Simulation summary

FrRbSb3 (Fmmm, no. 69) was studied in r²SCAN+rVV10, where its effective mass of electrons along the crystallographic a axis equals 0.23 m0, its electron effective mass along the b axis equals 2.3 m0 and its electron effective mass along the c axis equals 2.3 m0.

Rb3LaPu2Te6 (C2/m, no. 12) was studied in r²SCAN+rVV10, where its effective mass of electrons along the crystallographic a axis equals 16 m0 and its electron effective mass along the b axis equals 24 m0.